triclinic Mg2B2O5, (10-2) facet, O-terminated, with O and Mg2B2O beneath by r²SCAN => surface formation energy 0.6 J m-2
Mn3Al2B2 (Cmmm), (001) surface, ending in half a plane of Mn over Al2B2 by r²SCAN => surface formation energy 2.1 J m-2